Calculated properties

With PBEsol+SOC, we obtain for the (100) surface of Mn2Fe5Al in I4/mmm (3.9 Å film) (remark: doubtful) a surface energy of 2.81 J/m^2.
With TM, we obtain for the (010) surface plane of Cu2La2O5 in Pbam, no. 55 (d_slab = 5.2 Å) (remark: doubtful: it includes the strain energy of another functional's geometry) a surface energy of 0.87 J/m^2.
With EAM (force field), we obtain for the (101) surface plane of CoW2 in I4/mcm, no. 140 (d_slab = 7.4 Å) a surface energy of 2.67 J/m^2.
With HISS, we obtain for the (001) surface plane of CaGeO3 perovskite in Pnma, no. 62 (d_slab = 10.5 Å) (remark: doubtful: it includes the strain energy of another functional's geometry) a surface energy of 1.34 J/m^2.
With PET-MAD-S 1.6 (machine-learned potential), we obtain for the (11-20) surface plane of Al2Mo4TaW in R-3m, no. 166 (d_slab = 8.9 Å) a surface energy of 2.52 J/m^2.
With r²SCAN, we obtain for the (110) surface of MgFeIr2 in Fm-3m (6.4 Å film) (remark: doubtful) a surface energy of 2.24 J/m^2.
Calculations on the (311) surface plane of cuprite Cu2O (d_slab = 6.4 Å) with r²SCAN+D4 (remark: doubtful: it includes the strain energy of another functional's geometry) yield a surface energy of 1.13 J/m^2.
With r²SCAN+rVV10, we obtain for the (110) surface of VNi in P4/nmm (10.4 Å film) a surface energy of 2.84 J/m^2.
Calculations on the (110) surface plane of CoGa3Ni2 in P4/mmm, no. 123 (d_slab = 8.0 Å) with SevenNet-0 (machine-learned potential) yield a surface energy of 0.94 J/m^2.
With optPBE-vdW, we obtain for the (010) surface plane of SbScTe in Pnma, no. 62 (d_slab = 6.1 Å) a surface energy of 0.79 J/m^2.
Calculations on the (100) surface of Ti5In2Bi in I4/mmm (10.4 Å film) with vdW-DF3-opt2 (remark: doubtful: it includes the strain energy of another functional's geometry) yield a surface energy of 1.45 J/m^2.
With optB88-vdW, we obtain for the (100) surface of LaPtPdAl2 in P4/nmm (8.7 Å film) (remark: doubtful: it includes the strain energy of another functional's geometry) a surface energy of 1.37 J/m^2.
Calculations on the (100) surface plane of AlAs2In2N in I-4m2, no. 119 (d_slab = 7.9 Å) with optPBE-vdW (remark: doubtful: it includes the strain energy of another functional's geometry) yield a surface energy of 0.69 J/m^2.
With PET-OMat-S (machine-learned potential), we obtain for the (100) surface plane of Al3Ga2Mg2 in C2/m, no. 12 (d_slab = 9.5 Å) a surface energy of 0.62 J/m^2.
Calculations on the (001) surface plane of Br2In in Pnna, no. 52 (d_slab = 15.5 Å) with PBEsol yield a surface energy of 0.04 J/m^2.
Calculations on the (110) surface plane of MoV9 in C2/m, no. 12 (d_slab = 8.0 Å) with PBEsol yield a surface energy of 2.97 J/m^2.